{"compound": "Cu2CoAlO4", "space_group": "#164", "method": "DFT (r2SCAN)", "V/N [Å3/atom]": 9.9}
{"compound": "Nb5Pb", "space_group": "#65", "method": "hybrid DFT (HSE06)", "V/N [Å3/atom]": 18.6}
{"compound": "Cr4AgHgSe8", "space_group": "#216", "method": "PET-OMat-S (machine-learned potential)", "Hill shear modulus [GPa]": 19.32, "VRH-averaged elastic modulus E [GPa]": 52.61, "c11 [GPa]": 80.88, "c12 [GPa]": 54.45, "c44 [GPa]": 24.93, "VRH Poisson's ratio": 0.361}
{"compound": "MoSn4C5", "space_group": "#156", "method": "BEEF-vdW", "V/N [Å3/atom]": 15.9}
{"compound": "AlIn5P4Sb2", "space_group": "#8", "method": "MACE-MPA-0 (machine-learned potential)", "V/N [Å3/atom]": 28.3}
{"compound": "Fe3Co3Pd4", "space_group": "#156", "method": "MACE-MPA-0 (machine-learned potential)", "Hill shear modulus [GPa]": 47.36, "VRH-averaged elastic modulus E [GPa]": 128.7, "c11 [GPa]": 230.3, "c12 [GPa]": 134.7, "c13 [GPa]": 96.57, "c33 [GPa]": 253.4}
{"compound": "C4H4I2CdN2", "space_group": "C2/c", "method": "DFT (LDA)", "CBM effective mass [m0]": 1.66}
{"compound": "Y2BiO2", "space_group": "I4/mmm", "system": "at 7.5 GPa", "method": "DFT (r2SCAN)", "(V − V0)/V0 [%]": -8.085}
{"compound": "Sc2TiCu", "space_group": "P4/mmm", "system": "-1.5% uniaxial strain along [001]", "method": "DFT (r2SCAN)", "a [Å]": 3.130, "lattice constant c [Å]": 7.687, "mass density [g/cm3]": 4.438, "nearest-neighbor distance averaged over all atoms [Å]": 2.873, "smallest first-neighbour distance of scandium [Å]": 2.812, "largest Sc–ligand distance in the first coordination shell [Å]": 3.130}
{"compound": "Fe5Si", "space_group": "P-62m", "system": "+0.5% biaxial strain in the (0001) plane", "method": "DFT (r2SCAN)", "net magnetization [μB/atom]": 2.16}
{"compound": "HgSbAs", "space_group": "#160", "method": "optB88-vdW", "calculated energy gap [eV]": 0.00}
{"compound": "MgZnSiAl2", "space_group": "#107", "system": "[110] axis strained uniaxially by +1%", "method": "DFT (r2SCAN)", "R(589 nm) [%]": 54.95, "RI at 589 nm": 5.453, "imaginary refractive index (589 nm)": 2.603, "imaginary refractive index (193 nm)": 2.280}
{"compound": "Pd5Cu", "space_group": "#65", "system": "under biaxial strain of +1.5% in the (001) plane, other dimensions fixed", "method": "DFT (r2SCAN)", "average DOS within approximately ±0.2 eV of the Fermi level [states/eV per atom]": 1.317, "average in-plane stress (σxx + σyy)/2 (tensile > 0) [GPa]": 5.238}
{"compound": "Pb3V2O7", "space_group": "#139", "method": "DFT-PBEsol", "average DOS within approximately ±0.4 eV of the Fermi level [states/eV per atom]": 0.344, "spin polarisation in the vicinity of the Fermi level [%]": 5.14, "maximum atom-resolved spin moment [μB]": 0.125}
{"compound": "CsBe4As3", "space_group": "#123", "system": "[001] axis strained uniaxially by +3%", "method": "hybrid DFT (HSE06)", "a [Å]": 3.779, "lattice constant c [Å]": 10.71, "mass density [g/cm3]": 4.273, "nearest-neighbor distance averaged over all atoms [Å]": 2.461, "smallest first-neighbour distance of beryllium [Å]": 2.254, "largest Be–ligand distance in the first coordination shell [Å]": 2.961}
{"compound": "Al4NP2Sb", "space_group": "#6", "system": "Pm configuration, 46% heteroatomic pairs", "method": "TASK", "average DOS within approximately ±0.4 eV of the Fermi level [states/eV per atom]": 0.104}
{"compound": "FePdS2", "space_group": "#187", "method": "r2SCAN+rVV10", "V/N [Å3/atom]": 15.7}
{"compound": "MgSnC2N4", "space_group": "#166", "method": "DFT-PBEsol", "remark": "doubtful", "mh* (harmonic average over directions) [m0]": 3.642}
{"compound": "ordered Ga0.625Al0.375Se0.875S0.125", "space_group": "#156", "system": "1.5 GPa", "method": "DFT (r2SCAN)", "CBM effective mass [m0]": 0.60}
{"compound": "Pr2Ti2O5S2", "space_group": "#139", "method": "mBEEF", "remark": "doubtful: it includes the strain energy of another functional's geometry", "formation energy per atom [eV per atom]": -3.09}
{"compound": "CrRh4", "space_group": "#87", "system": "under biaxial strain of -3% in the (001) plane, other dimensions fixed", "method": "DFT-PBEsol", "net magnetization [μB/atom]": 0.10}
{"compound": "nickel(II) metaborate", "space_group": "#15", "system": "FM configuration", "method": "DFT-PBEsol", "maximum atom-resolved spin moment [μB]": 1.585}
{"compound": "Mn3FeAl4", "space_group": "P4/mmm", "method": "DFT-PBEsol", "net magnetization [μB/atom]": 0.75}
{"compound": "Cu4Ba2SrCaBi4", "space_group": "C2/m", "method": "DFT-PBEsol", "lowest zone-centre optic mode frequency (negative when imaginary) [1/cm]": 43.35}